Computed values

r²SCAN gives As_Si at the (101) twin boundary in C54 TiSi2 (Si-site substitution at a distance of 2.0 Å from the boundary plane, 0.80 nm² per solute atom, lattice parameters ordered a < b < c) (remark: not checked against measurements) an energy change on moving the solute from a substitutional site in bulk TiSi2 to the segregation site of 0.26 eV.